First-principles data

We ran GGA-PBE on NbTa₂HfC₄ (Cmmm) and found that its DOS near E_F (about ±0.2 eV) is 0.316 states/eV per atom.